First-principles data

Rb2NaIrBr6 (10-10) surface (P-3m1), 12.7 Å thick film; r2SCAN+SOC; electron affinity: 3.0 eV